We ran r2SCAN+U on Ce1 Cr1 O6 Zr1 in P42nm, #102 and found that its VB effective density of states at room temperature is 6.1e+20 per cm³, its E(VB) − E(VB−1) in the spin channel of the valence-band maximum is 0.00 eV and its absolute energy difference between the majority- and minority-spin VBMs is 0.22 eV.